## intermetallic Ta3Mo (space group I4/mmm), (100)-oriented surface, 4.6 Å film
DFT (LDA) results
work function: 4.5 eV

## In5N3P2 (space group R3m)
r2SCAN+D3(BJ)-ATM results
density of states within about 0.2 eV of the Fermi level: 0.070 states/eV per atom

## SnSi6 (space group C2/m), neutral Sn vacancy, 42-atom cell
DFT-HSE06 results
calculated gap between filled and empty levels: 0.000 eV

## intermetallic Au3In, (001)-oriented film, about 10 Å thick, with Al for the outermost In
DFT-PBEsol results
remark: doubtful
density of states within about 0.2 eV of the Fermi level: 0.332 states/eV per atom

## Sr2HgGe (strontium mercury germanide) (space group Fm-3m), (110)-oriented surface, 5.5 Å film
AM05 results
remark: doubtful: it includes the strain energy of another functional's geometry
surface energy: 0.7 J/m²

## In3GaS4Te2 (space group Cm), neutral antisite Te on the S sublattice (site 2 of 4), 30-atom cell, from the pure elements
DFT-PBEsol results
defect formation energy: 0.6 eV

## Rh4CuAl5 (space group P4/mmm)
DFT-r2SCAN results
lattice constant a: 2.964 Å
lattice constant c: 14.97 Å

## IrCo4Al5 (space group Cmmm)
r2SCAN+rVV10 results
energy of formation: -0.6 eV per atom